DFT results

a mean-field microkinetic model on rev-vdW-DF2 (worse than guessing on published processes) gives thermal ALD of Ru on Ru(0001) from Ru(acac)3, then N2O (doses: 10 Pa for 2 s then 100 Pa for 10 s, with 5 s purges, acac: acetylacetonate) (remark: this model missed its lab check; the model has no sink for the precursor's carbon, so any that stays limits growth; no sign that the precursor is stable; rests on which adsorbates are assumed to crowd each other; the precursor may go on decomposing, so the real window may end far lower; the film may be impure) a highest temperature of the ALD window (scanned from 50 to 400 °C) of 400 °C.
a mean-field microkinetic model on RPBE//rev-vdW-DF2 (worse than guessing on published processes) predicts that thermal ALD of Rh on Rh(111) from Rh(Me-amd)(CO)2, then chd (doses: 10 Pa for 2 s then 100 Pa for 10 s, with 5 s purges, Me-amd: N,N'-dimethylacetamidinate, chd: 1,3-cyclohexadiene) (remark: this model missed its lab check; the model has no sink for the precursor's carbon, so any that stays limits growth; no sign that the precursor is stable; near this end, growth that counts as self-limited may still rise with the dose) has a highest temperature of the ALD window (scanned from 50 to 400 °C) of 225 °C.